- Bi3AsO7 [P-1]: DFT-r2SCAN volume 14.2 Å3/atom
- YMnCrO6 [P-31c]: r²SCAN+U elastic constant C11 310 GPa, elastic constant C12 155 GPa, elastic constant C13 113 GPa, elastic constant C33 215 GPa, elastic constant C44 71.5 GPa, elastic constant C15 38.6 GPa